Calculated properties

Formula; System; Method; Remark; Result
chlorine-covered (111) surface of silicon; reaction GeCl2(g) + Cl* → GeCl3* (insertion in a surface bond) at a surface Si atom, 1.15 nm² cell; r²SCAN+rVV10; -; "μz(TS) − μz(initial surface) per cell with z pointing out of the surface -0.24 e Å; TS partial charge on the reacting Si atom (Hirshfeld partitioning) 0.08 e; TS partial charge on the reacting Cl atom (Hirshfeld partitioning) -0.06 e; TS partial charge on the reacting Ge atom (Hirshfeld partitioning) 0.25 e; change in the cell's outward dipole (with the products adsorbed, from the surface before the step) -0.24 e Å"
hydroxylated (101) face of α-cristobalite (SiO₂) bearing 4.9 Q³ silanols per nm²; "etch step (*O)HfF3 + HF(g) → *OH + HfF4(g) (HF breaking the last Hf-O back bond; once the site has reacted with 2 HF; Hf in place of the reacting Si atom; the site also has a dative bond to *OH), 1.63 nm² cell"; r²SCAN+rVV10; the reference surface relaxed to a lower form; Δμ⊥ per cell (outward positive, post-step minus pre-step surface, any gas product gone) 0.76 e Å